Calculated properties

rev-vdW-DF2 run on C on S's site in free-standing monolayer WS2 (2H) under 2% biaxial compression (remark: a lower bound, as the guest's own compounds aren't counted; not checked against measurements) finished: formation energy when neutral (W-rich, with C from graphite) = 2.44 eV, formation energy when neutral (S-rich, with C from graphite) = 3.66 eV
HISS run on N on O's site with added F near the interface of amorphous SiO2 on amorphous InGaZnO4, 1.3 Å into the amorphous InGaZnO4 from interface 1 (remark: one site in one model; one charge is only metastable; the glass itself may hold the carrier; includes a wider rearrangement of the stack; an unsure charge correction; its depth differs with its charge; the same calculation in HSE06 missed its lab check) finished: transition level above valence band of amorphous InGaZnO4 (+1/0) = 3.56 eV
r2SCAN-D4/SMD//B3LYP-D4 run on HCl + Ga(OH)2(OGaCl2(H2O))(H2O) → GaCl3(H2O) + Ga(OH)3(H2O) in aqueous solution, undissociated solutes at 1 mol L⁻¹ in pure water, no explicit solvent molecules (remark: checked against only a few measurements) finished: Gibbs energy of reaction at 25 °C = -13.1 kJ/mol
LAK with a full core hole on r2SCAN geometries run on amorphous In-Ga-O with In:Ga = 2:1, O atom (neighbours Ga at 1.90 Å (which has 5 O), Ga at 2.01 Å (5 O), In at 2.10 Å (6 O), In at 2.33 Å (6 O)), pristine, quenched model 8, 1 eV broadening, energies calibrated against the measured ZnO peak (remark: not checked against measurements; a learned potential made the glass) finished: peak cross-section of the O K-edge absorption (1st of 2 peaks) = 1.28 Mb, peak cross-section of the O K-edge absorption (2nd of 2 peaks) = 0.77 Mb
ωB97X-D3(BJ) run on gas-phase oxidative addition Ir(EtCp) + CH3CH2I → Ir(C2H5)(EtCp)I finished: C-I Mayer bond order (broken bond, in the product) = 0.00, Ir-I Mayer bond order (new bond in the product) = 0.81
r2SCAN on r2SCAN+rVV10 geometries run on hydroxylated monoclinic (-111) HfO2 with surface densities of 2.3 × 10¹⁴ cm⁻² terminal OH, 2.3 × 10¹⁴ cm⁻² bridging OH and 2.3 × 10¹⁴ cm⁻² H2O, C atom (bonded to H and 2 C, and to Hf of the surface) of intact adsorbed hexafluoroacetylacetone (enol), adsorbed at a surface density of 0.76 × 10¹⁴ per cm² (remark: at best metastable, as a reacted form is lower; a bond of the surface opens) finished: Bader charge of C (ground state) = -0.24 e, Bader charge of C (with the core hole, counting its charge) = -1.27 e, adsorbate's gain of Bader electrons with the core hole (which overstates the charge transfer) = 0.23
LAK + Landauer transport run on B at the Σ5 (310)[001] symmetric tilt grain boundary in bcc W, solute in interstitial positions, 6.3 per nm² of boundary area (remark: the same calculation in r2SCAN missed its lab check on pure metals' clean boundaries; the solute changed the boundary's structure; may not be converged) finished: specific resistance added to the clean boundary's = 1.34 fΩ m², specific resistance = 2.62 fΩ m², mean electron reflection probability = 66.7 %, Landauer conductance per area = 0.2546 ×10¹⁵ S/m²
r2SCAN+rVV10 run on clean buckled-dimer Ge(100)-p(2×2), reaction MeOH → OMe* + H* (dissociative adsorption), 1.28 nm² simulation cell (remark: not checked against measurements) finished: adsorption energy before reaction (negative if bound) = -0.89 eV, reaction energy (from the separated reactants to the product) = -1.28 eV, reaction energy (from the separated reactants to the product, at the best site found) = -1.46 eV
DD-r2SCAN run on sphalerite (ZnS), Zn vacancy defect, spin magnetic moments of 0 and 1 μB in charge states 0 and -1, respectively (remark: one charge is never the lowest (negative U); one vibration describes it poorly; from an extrapolated curve; such barriers missed their lab check, and real ones can be far lower) finished: classical capture barrier from the configuration-coordinate curves (electron capture at charge 0) = 0.03 eV
r2SCAN run on missing O atom with 2 H atoms added, near the boundary of monoclinic HfO2(001) on amorphous SiO2, in the amorphous SiO2, 6.2 Å away from interface 1 (remark: one site in one model; the passivant doesn't stay bonded at the defect; this method missed its lab check) finished: O-H bond length (charge state +4) = 0.999 Å, harmonic O-H stretch wavenumber (charge state +4) = 3136 cm-1, anharmonic O-H stretch wavenumber (charge state +4) = 2785 cm-1, harmonic O-D stretch wavenumber (charge state +4) = 2283 cm-1, anharmonic O-D stretch wavenumber (charge state +4) = 2101 cm-1
CCSD(T)//ωB97X-D3(BJ) run on gas-phase reaction MoCl5 + SiH3OH → Mo(OSiH3)Cl4 + HCl, second reactant: a molecular model of a lone silanol, in its smallest model; surface modeled: silica (remark: not checked against measurements) finished: reaction enthalpy at 298 K = -39.8 kJ/mol
LC-ωPBE-D3(BJ)/SMD//B3LYP-D4 run on aqueous Si-N bond rupture in the Si(OSiH3)2(NH2)-NHSiH3 cluster model of Si oxynitride with H2F3⁻ as the etching species, plus 3 explicit H2O, etchant conc. 1 M, proceeding associatively (remark: this method missed its lab check) finished: Gibbs energy of the reactant complex relative to the separated reactants (25 °C) = 16.8 kJ/mol, Gibbs energy of the first transition state relative to the separated reactants (Si-F forms, 25 °C) = 29.5 kJ/mol, Gibbs energy of the first intermediate relative to the separated reactants (adduct, 25 °C) = -27.4 kJ/mol, Gibbs energy of the second intermediate relative to the separated reactants (adduct, 25 °C) = -4.8 kJ/mol, Gibbs energy of the third transition state relative to the separated reactants (Si-F forms, 25 °C) = 18.7 kJ/mol, Gibbs energy of the third intermediate relative to the separated reactants (adduct, 25 °C) = -58.2 kJ/mol
r2SCAN + harmonic transition-state theory run on Ta4N5 in I4/m, C interstitial migration, C kicks out N and occupies its site en route, parallel to [001], the direction of fastest transport, in 1 bar CH4 + 1 bar H2, dilute-solution approximation, ignoring compound precipitation (remark: not checked against measurements) finished: log10 of the permeability in atoms/(m s) (100 °C) = -67.4, log10 of the permeability in atoms/(m s) (400 °C) = -25.0, log10 of the permeability in atoms/(m s) (800 °C) = -5.1
LAK on r2SCAN geometries run on amorphous In-Zn-O with In:Zn = 5:1, O atom (bonded to 3 In and 1 Zn; 3.15 Å from the defect) at an O vacancy holding two H (charge 0; as two H on metals; the missing O was bonded to 3 In; nearest metals In at 2.0 Å, In at 2.3 Å, In at 2.5 Å, Zn at 2.9 Å and In at 3.4 Å) (remark: such values missed their lab check; a learned potential made the glass; the sign means little, as η is near 1) finished: quadrupole coupling C_Q of ¹⁷O = -2.78 MHz
harmonic transition-state theory on rev-vdW-DF2 run on HCN* → CH* + N* on Si-terminated tetragonal WSi2(112) with 12.1 N/nm² preadsorbed, periodic surface cell of 1.24 square nanometres (remark: this method missed its lab check on clean surfaces' barriers; the surface itself rearranges; the layer rearranges into a higher form than its reference, and a lower one may exist; the layer has a lower arrangement that the search missed; the barrier may be too high, as the path starts above the reactants' lowest state; the saddle has no imaginary mode on a rigid slab; counts from the reactant's rearranged layer; the top may be too high, as its layer is in a higher form than the reactant's; may include a further rebuilding of the surface; a lower path, on which other bonds change too, may exist; the barrier may be too low, as DFT didn't follow the whole path) finished: log10 of the backward rate constant in s⁻¹ (300 °C, per site at unit coverages) = -6.5
r2SCAN+rVV10//rev-vdW-DF2 run on an adlayer of CO on Ir(100), 1.19 nm² cell (remark: the surface itself rearranges; a forced packing, past saturation) finished: mean adsorption energy per adsorbate (negative if bound) (18.5 per nm²) = -0.91 eV
RPBE on rescaled r2SCAN geometries run on VSi2 in P6222, substrate-free layer, 1.13 nm thick, parallel to the (10-10) plane, 17-atomic-layer slab with two Si-terminated surfaces, each cleaved 0.64 Å above the underlying Si layer (remark: functionals differ widely on its moments) finished: largest atomic magnetic moment = 0.20 μB, lowest atomic magnetic moment (negative if opposed to the largest) = -0.01 μB, net sum of the atomic magnetic moments (per 26-atom cell) = 1.16 μB
rev-vdW-DF2 run on bare Si(001) slab with the (2×1) reconstruction, band of the antisymmetric N-H stretch of NH2 bonded to Ge (one mode per cell) at the reacting site after the step NH3(g) → NH2* + H* (at neighbouring atoms of two dimers in one row (bare Ge and bare Ge)), slab model with a cell area of 2.4 nm² (remark: the product may have lower forms) finished: mean length of the stretching bonds = 1.025 Å
TASK on r2SCAN+rVV10 geometries run on HfS2 (P-3m1) with Nb on 2.08% of the Hf sites (3.1×10²⁰ cm⁻³), bulk layered crystal, periodic array of neutral dopants, at the undoped r2SCAN+rVV10 lattice, site symmetry 2/m, no spin-orbit coupling (remark: not checked against measurements; another form is close in energy, and other methods may prefer it) finished: computed mean energy of the lowest majority-spin Nb d level in the gap (above the valence band edge) = 1.01 eV, computed bottom of the lowest majority-spin Nb d level in the gap (above the valence band edge) = 0.94 eV, computed top of the lowest majority-spin Nb d level in the gap (above the valence band edge) = 1.05 eV, filling of the lowest majority-spin Nb d level in the gap = 100 %, share on Nb of the lowest majority-spin Nb d level in the gap = 63 %
HSE06 (partly with r2SCAN force constants) + T-matrix and Boltzmann transport run on wurtzite AlN, interstitial Fe atom, net charge +3, 1 unpaired e⁻, 1E20 defects/cc, temperature 300 K, relaxation-time approx., free-carrier scattering omitted (remark: the same calculation in r2SCAN missed its lab check on dopants that give free carriers; the defect's scattering is probably a little low; leaves out scattering by the defect's spin or reorientation) finished: phonon frequency (below which 50% of the heat is carried) = 3.2 THz, phonon mean free path (below which 50% of the heat is carried) = 580 nm
HSE06 run on N-decorated V_O near the interface between HfO2 and GaN(0001), amorphous HfO2 on GaN(0001) (Ga face), interface no. 1, 0.8 Å from the interface into the HfO2 (remark: one site in one model) finished: net spin moment (charge state 0) = 1 μB, length of the N atom's shortest bond, to Ga (charge state 0) = 1.895 Å, intrinsic atomic orbital (IAO) charge of the N atom (charge state 0) = -0.68 e, largest Hirshfeld spin of one atom, on N (charge state 0) = 0.75 μB
r2SCAN run on amorphous In-Ga oxide (In:Ga = 1:5), In atom (bonded to 6 O; 3.48 Å from the defect) at interstitial H (charge +1; as a hydroxyl; nearest metals Ga at 2.4 Å, Ga at 2.5 Å, Ga at 2.7 Å, Ga at 2.7 Å and In at 3.5 Å) (remark: such values missed their lab check, which had only other elements; a learned potential made the glass; includes a lasting rearrangement of the glass) finished: quadrupole coupling C_Q of ¹¹⁵In = -174 MHz, field-gradient asymmetry η = 0.75
PBEsol ΔSCF on r2SCAN geometries run on zinc-blende CdTe in F-43m, In on Cd's site, charge +1, atom: Te with 1 In at 2.83 Å and 3 Cd at 2.89 Å, 2.8 Å from the defect (remark: such values missed their lab check, which had only other elements) finished: core-level Te 3d binding-energy shift (relative to the perfect crystal) = 0.49 eV
PBEsol run on polar orthorhombic (Pca21) Hf0.5Zr0.5O2 with Ba on 6.25% of the cation sites and Nb on 12.5% of the cation sites, stress-free, one quasi-random Hf13Zr13Nb4Ba2O64 cell finished: mean static permittivity (at fixed strain) = 28.2, static permittivity along the long axis a (at fixed strain) = 24.9, static permittivity along b (at fixed strain) = 31.3, static permittivity along the polar axis c (at fixed strain) = 28.3